Q: What does PBE0@PBE give for the (001) surface of β-TaNO (P21/c) (10.2 Å film)?
A: The calculated band-gap energy is 3.76 eV.
When bulk TaNO (P21/c) is measured, the band gap is 2.5 eV.